monoclinic potassium tin telluride K2Sn3Te5 (space group C2/m), (100) surface, 13.6 Å film by MS0 => electron affinity 3.5 eV
Cu4Ga3FeS8 (space group C2) by MACE-MPA-0 (machine-learned potential) => G_Hill 29.48 GPa, polycrystalline Young's modulus (Hill) 77.94 GPa, highest zone-center phonon frequency of the computed cell 327.9 cm⁻¹, Hill-averaged Poisson ratio 0.322, longitudinal acoustic velocity (polycrystalline average) 5.149 km s⁻¹, polycrystalline shear wave velocity 2.639 km s⁻¹
tetragonal intermetallic Pu2Rh2In (space group P4/mbm) by GGA-PBEsol => volume per atom 20 Å³ per atom
Mo3S2Se4, neutral Se vacancy (site 1 of 4) in a sheet, 27-atom cell by GGA-PBEsol (remark: doubtful) => electron affinity 4.3 eV
monoclinic gadolinium scandium oxide GdScO3 (space group P2_1/m), (010) surface, 7.7 Å film by GGA-PBEsol => E_vac − E_VBM 4.8 eV
epsilon-Fe by PBEsol+DMFT => maximum long-time d-shell magnetic moment in the paramagnetic phase 0.291 μ_B, maximum equal-time d-shell moment 1.850 μ_B
InGa2P2Sb (space group Imm2), Si substituting for P (next to 4 Ga), 1 in 10 by r²SCAN => substitution energy 1.1 eV
SrReF6 (space group Fm-3m) by HSE => calculated band-gap energy 4.1 eV